| compound | space group | system | functional | Ti–Te nearest-neighbour bond length for charge +3 [angstrom] |
|---|---|---|---|---|
| trigonal Te | P3121 | interstitial Ti | HSE06 hybrid DFT | 2.78 |